First-principles data

formula  symmetry  system  theory  b*  C* (CIE L*C*h)  flat-surface solar absorptance [%]  visible light transmittance of a film 10 nm thick [%]  photon-energy span of the hyperbolic band [eV]  reflectance contrast between polarisations at 633 nm [points]
Ac4GeTe3  Cmmm, No. 65  wavelength: 633, thickness: 10  r2SCAN+rVV10  -4  6  65  64  0.00  6
Zr3Ti2Si3  P6_3/mcm, No. 193  wavelength: 633, thickness: 10  r²SCAN  3  4  46  19  0.00  6